Simulation summary

crystal, system, theory, remark, "ΔH_f of the defect, charge state +3 [eV]", "ΔH_f of the defect, charge state +2 [eV]", "ΔH_f of the defect, charge state +1 [eV]", "ΔH_f of the defect, charge state 0 [eV]"
amorphous AlN, "interstitial Co, mean over sites, Fermi level at the valence band's top, against fcc Co", r2SCAN, the same calculation in HSE06 failed its lab check in oxides; a learned potential made the glass, 1.05, 0.61, 1.10, 3.11